Computed values

## Y3Mg3Cu2Ag (P-62m)
r2SCAN results
shear elastic modulus: 21.1 GPa
Young's modulus: 57.0 GPa
Poisson's ratio (μ): 0.35
volumetric mass density: 4.80 g/cc
modulus of hydrostatic compression: 62.5 GPa
A^U: 1.5

## La4IrTe3 (Cmmm)
r²SCAN+rVV10 results
volume: 32.5 Å3/atom